Calculated properties

HISS+SOC run on Ga2InLaPt(100) [P4/nmm, #129], 6.6 Å thin film finished: calculated band gap = 0.00 eV
r2SCAN+D3(BJ)-ATM run on Nb3Mo13 [Pm-3m] finished: calculated band gap = 0.00 eV
N12 run on BiCPbSc4 [Cmcm, #63] finished: calculated band gap = 0.00 eV
HSE06 hybrid DFT run on MoNi2Si2(100) [P4/mbm, #127], 16.8 Å thin film finished: calculated band gap = 0.00 eV